{"compound": "AgCoF₃", "space_group": "P2₁/m", "system": "start: HSE06", "method": "spin-polarised G0W0 from HSE06 (with PBE+U's spin-orbit coupling added)", "G0W0(HSE06) quasiparticle gap including SOC [eV]": 4.41, "energy separation between spin-up and spin-down conduction band minima from one-shot GW on HSE06 with spin-orbit interaction [eV]": 0.00, "separation between the CBM and the lowest empty d state in spin-orbit-corrected one-shot GW starting from HSE06 [eV]": 2.56}
{"compound": "Ag3Mn2F7", "space_group": "Cm", "system": "start: HSE06", "method": "spin-polarised G0W0 from HSE06 (with PBE+U's spin-orbit coupling added)", "G0W0(HSE06) quasiparticle gap including SOC [eV]": 4.01, "energy separation between spin-up and spin-down conduction band minima from one-shot GW on HSE06 with spin-orbit interaction [eV]": 0.00}
{"compound": "CoF2", "space_group": "P42/mnm", "system": "start: HSE06", "method": "spin-polarised G0W0 from HSE06 (with PBE+U's spin-orbit coupling added)", "G0W0(HSE06) quasiparticle gap including SOC [eV]": 6.99, "energy separation between spin-up and spin-down conduction band minima from one-shot GW on HSE06 with spin-orbit interaction [eV]": 0.00, "separation between the CBM and the lowest empty d state in spin-orbit-corrected one-shot GW starting from HSE06 [eV]": 0.82}
{"compound": "ZnMnO₂", "space_group": "I-42d", "system": "start: HSE06", "method": "spin-polarised G0W0 from HSE06 (with PBE+U's spin-orbit coupling added)", "G0W0(HSE06) quasiparticle gap including SOC [eV]": 2.95, "energy separation between spin-up and spin-down conduction band minima from one-shot GW on HSE06 with spin-orbit interaction [eV]": 0.00}
{"compound": "CdNi₂O₃", "space_group": "P-3m1", "system": "start: HSE06", "method": "spin-polarised G0W0 from HSE06 (with PBE+U's spin-orbit coupling added)", "G0W0(HSE06) quasiparticle gap including SOC [eV]": 2.89, "energy separation between spin-up and spin-down conduction band minima from one-shot GW on HSE06 with spin-orbit interaction [eV]": 0.00, "separation between the CBM and the lowest empty d state in spin-orbit-corrected one-shot GW starting from HSE06 [eV]": 1.91}
{"compound": "MgCoFe4O8", "space_group": "F-43m", "system": "start: HSE06", "method": "spin-polarised G0W0 from HSE06 (with PBE+U's spin-orbit coupling added)", "G0W0(HSE06) quasiparticle gap including SOC [eV]": 2.58, "energy separation between spin-up and spin-down conduction band minima from one-shot GW on HSE06 with spin-orbit interaction [eV]": 2.18, "separation between the CBM and the lowest empty d state in spin-orbit-corrected one-shot GW starting from HSE06 [eV]": 0.00}
{"compound": "spinel MnFe2O4", "space_group": "Fd-3m", "system": "start: HSE06", "method": "spin-polarised G0W0 from HSE06 (with PBEsol+U's spin-orbit coupling added)", "G0W0(HSE06) quasiparticle gap including SOC [eV]": 2.33, "energy separation between spin-up and spin-down conduction band minima from one-shot GW on HSE06 with spin-orbit interaction [eV]": 2.07, "separation between the CBM and the lowest empty d state in spin-orbit-corrected one-shot GW starting from HSE06 [eV]": 0.00}
{"compound": "MnO", "space_group": "P-6m2", "system": "start: HSE06", "method": "spin-polarised G0W0 from HSE06 (with PBE+U's spin-orbit coupling added)", "G0W0(HSE06) quasiparticle gap including SOC [eV]": 3.64, "energy separation between spin-up and spin-down conduction band minima from one-shot GW on HSE06 with spin-orbit interaction [eV]": 0.00, "separation between the CBM and the lowest empty d state in spin-orbit-corrected one-shot GW starting from HSE06 [eV]": 1.75}
{"compound": "CrO", "space_group": "P42/mmc", "system": "start: HSE06", "method": "spin-polarised G0W0 from HSE06 (with PBE+U's spin-orbit coupling added)", "G0W0(HSE06) quasiparticle gap including SOC [eV]": 2.94, "energy separation between spin-up and spin-down conduction band minima from one-shot GW on HSE06 with spin-orbit interaction [eV]": 0.00, "separation between the CBM and the lowest empty d state in spin-orbit-corrected one-shot GW starting from HSE06 [eV]": 0.23}
{"compound": "Zn₂FeO₃", "space_group": "Cmc2₁", "system": "start: HSE06", "method": "spin-polarised G0W0 from HSE06 (with PBE+U's spin-orbit coupling added)", "G0W0(HSE06) quasiparticle gap including SOC [eV]": 1.32, "energy separation between spin-up and spin-down conduction band minima from one-shot GW on HSE06 with spin-orbit interaction [eV]": 0.00, "separation between the CBM and the lowest empty d state in spin-orbit-corrected one-shot GW starting from HSE06 [eV]": 3.26}
{"compound": "RbCrO₂", "space_group": "R-3m", "system": "start: HSE06", "method": "spin-polarised G0W0 from HSE06 (with PBE+U's spin-orbit coupling added)", "G0W0(HSE06) quasiparticle gap including SOC [eV]": 4.36, "energy separation between spin-up and spin-down conduction band minima from one-shot GW on HSE06 with spin-orbit interaction [eV]": 0.68, "separation between the CBM and the lowest empty d state in spin-orbit-corrected one-shot GW starting from HSE06 [eV]": 0.00}